crystal, space group, system, method, remark, maximum zone-center phonon frequency (no LO-TO splitting) [cm⁻¹]
orthorhombic MnCoRhSn, Pmmm, -, GGA-PBEsol, without LO-TO splitting, 254
hexagonal InCu, P6_3/mmc, 10 GPa, PET-MAD-S 1.6 (machine-learned potential), without LO-TO splitting, 288
tetragonal YZn2Ge, P4/mmm, "(001)-plane biaxial strain: +2.4%, cell clamped out of plane", GGA-PBEsol, without LO-TO splitting, 203
tetragonal FeSi2, -, (001) in-plane biaxial strain of -2.4%, PET-OMat-S (machine-learned potential), without LO-TO splitting, 545
trigonal ReSn2S2Se4, P3m1, -, r2SCAN+rVV10, without LO-TO splitting, 334
rhombohedral SrMg2Sb2O8, R-3, -, r2SCAN+D3(BJ), without LO-TO splitting, 797
BiNO2F6, Cmmm, at 3 GPa, r2SCAN+D3(BJ), without LO-TO splitting, 2455
cubic Au2AgZn, Fm-3m, 16 GPa, r²SCAN, without LO-TO splitting, 188
rhombohedral LaYBi2, R-3m, "(10-10)-plane biaxial strain: +1%, cell clamped out of plane", r²SCAN, without LO-TO splitting, 155
orthorhombic Co2C, Pnnm, "under uniaxial strain of +2.4% in the [100] direction, other dimensions fixed", HSE, without LO-TO splitting, 649
monoclinic H4ZnO2Br2, C2/m, -, SevenNet-0 (machine-learned potential), without LO-TO splitting, 3428
monoclinic Hg2Br3I, Cm, 0.5 GPa, HSE06+D3, without LO-TO splitting, 248